[HSE06+D3(BJ)] AlSeI (C2/m, monoclinic), phosphorus on the selenium site (PSe), 1 of 12 replaced: calculated widest band gap in the vicinity of the Fermi level = 2.698 eV, calculated E_gap (HOMO-LUMO) = 0.000 eV
[optB88-vdW] PtGe2 (Fm-3m), (110) surface, 10.6 Å film: work function Φ = 4.82 eV
[PBEsol+DMFT] Sc2Ru3Co (R-3m, rhombohedral), neutral vacant cobalt site (VCo), 24-atom host supercell: highest long-lived on-site d-electron moment in the paramagnetic (PM) phase = 0.342 Bohr magnetons, largest unscreened (instantaneous) d-shell local moment = 1.534 Bohr magnetons
[WC] wurtzite MgTe (P63mc), Rh substituting for Mg, 1 in 18 (remark: doubtful: it includes the strain energy of another functional's geometry): ΔE_sub = 3.75 eV
[DFT (r2SCAN)] ScZrNi2 (110) surface (Fm-3m, cubic), 8.9-Å-thick slab: surface energy γ = 1.42 J m-2
[DFT (r2SCAN)] TiN (Pm-3m): a-axis length = 4.116 Å, crystallographic density D_x = 4.421 g/cm³, average distance from each atom to its closest neighbor = 2.058 Å, average distance d_avg from Ti to the 4 nearest atoms = 2.058 Å; vs measured: TiN (Fm-3m): density = 5.3 g/cm³
[DFT (PBEsol)] MnPd6Ni (P4/mmm, tetragonal), copper on the nickel site (CuNi), 1 of 4 replaced: density of electronic states g(E) within roughly 0.4 eV on either side of the Fermi level = 1.238 states/eV per atom, spin polarisation near the Fermi level = -13.74 %, largest local magnetic moment (spin contribution) = 3.896 Bohr magnetons
[DFT (PBEsol)] In6N5As (Cm), neutral H interstitial, 36-atom cell, from the pure elements: energy of formation = 0.10 eV
[DFT (PBEsol)] RuNiAl12 (Amm2), neutral Al vacancy (next to 10 Al and 1 Ni), 42-atom cell: density of electronic states g(E) within roughly 0.4 eV on either side of the Fermi level = 0.364 states/eV per atom
[hybrid DFT (HSE06)] LiAgAl2Se4 (I-4): atomic volume = 23.9 Å^3/atom
[DFT (r2SCAN)] TaNbW6 (P4/mmm, tetragonal), neutral tantalum-on-niobium antisite (TaNb), supercell size: 32 atoms, reference: pure elements: energy of formation = -0.10 eV
[hybrid DFT (HSE06)] ZrV4Mo (F-43m, cubic), neutral vacant molybdenum site (Va_Mo), 24-atom host supercell: density of electronic states g(E) within roughly 0.4 eV on either side of the Fermi level = 0.823 states/eV per atom
[DFT (r2SCAN)] GaAl5N4P2 (P3m1), neutral Al-on-P antisite (next to 4 Al), 36-atom cell: calculated E_gap (HOMO-LUMO) = 0.000 eV
[r2SCAN+SOC] RuSn2 (I4/mcm, tetragonal), palladium on the ruthenium site (PdRu), 1 of 8 replaced (remark: doubtful: it includes the strain energy of another functional's geometry): ΔE_sub = -0.88 eV
[DFT (r2SCAN)] WCrB (Immm, orthorhombic), neutral tungsten-on-chromium antisite (WCr), 30-atom host supercell: density of electronic states g(E) within roughly 0.4 eV on either side of the Fermi level = 0.469 states/eV per atom
[hybrid DFT (HSE06)] Cs2In2As2S, thin film exposing the (110) face, about 12 Å thick, orientation given in the ordered crystal's axes, with potassium in place of the outermost cesium: calculated minimum direct band gap = 1.808 eV
[v2-sregTM] ZrGaSe (100) surface (P4/nmm, tetragonal), 3.7-Å-thick slab: density of electronic states g(E) within roughly 0.2 eV on either side of the Fermi level = 0.497 states/eV per atom
[HSEsol] TaMoS4 (Pmma, orthorhombic): calculated energy band gap = 0.00 eV
[AM05] Ti3Pt (Pm-3n, cubic): density of electronic states g(E) within roughly 0.4 eV on either side of the Fermi level = 1.201 states/eV per atom
[DFT (r2SCAN)] TaSe2, neutral tantalum-on-selenium antisite (TaSe) in a sheet, 36-atom host supercell: out-of-plane distance between the outermost atoms = 3.817 Å, average outward relaxation of the first-neighbor shell around the defect = -0.039 Å, maximum change in position of a host atom = 0.270 Å
[HISS+SOC] RuRh2Pt (I4/mmm), (100) surface, 7.6 Å film: density of electronic states g(E) within roughly 0.2 eV on either side of the Fermi level = 0.877 states/eV per atom
[r2SCAN+SOC] ScHf2N3 (10-10) surface (P-3m1, trigonal), 11.0-Å-thick slab: work function Φ = 4.18 eV
[hybrid DFT (HSE06)] RbBC4N4 (I41/a, tetragonal), indium on the boron site (InB), 1 of 4 replaced: calculated widest band gap in the vicinity of the Fermi level = 7.741 eV, calculated E_gap (HOMO-LUMO) = 7.741 eV
[DFT (r2SCAN)] ScAlGe, thin film exposing the (100) face, about 8 Å thick, orientation given in the ordered crystal's axes, with gallium in place of the outermost aluminum: density of electronic states g(E) within roughly 0.2 eV on either side of the Fermi level = 0.447 states/eV per atom
[DFT (r2SCAN)] ZrTa7C4 (P3m1, trigonal): enthalpy of formation = -0.71 eV per atom
[hybrid DFT (HSE06)] W2Si (010) surface (Fddd, orthorhombic), 4.2-Å-thick slab (remark: doubtful: it includes the strain energy of another functional's geometry): surface energy γ = 2.63 J m-2
[hybrid DFT (HSE06)] CaCoF4 (I41/a), (001) surface, 10.9 Å film: largest local magnetic moment (spin contribution) = 2.680 Bohr magnetons
[DFT-LDA] BaAl2O4 (P6322), Zr substituting for Al, 1 in 12 (remark: doubtful: it includes the strain energy of another functional's geometry): ΔE_sub = 1.84 eV
[DFT (r2SCAN)] ScBi3O6 (P21/c, monoclinic): atomic volume = 14.6 Å^3/atom
[r2SCAN+rVV10] Sr2SnO4 (P42/ncm, tetragonal): enthalpy of formation = -2.72 eV per atom
[DFT-LDA] Rb2InBiI6 (Fm-3m): atomic volume = 44.7 Å^3/atom
[DFT (r2SCAN)] Co2NiCuAl4 (P4/mmm, tetragonal): density of electronic states g(E) within roughly 0.4 eV on either side of the Fermi level = 0.314 states/eV per atom, spin polarisation near the Fermi level = -11.02 %, largest local magnetic moment (spin contribution) = 1.044 Bohr magnetons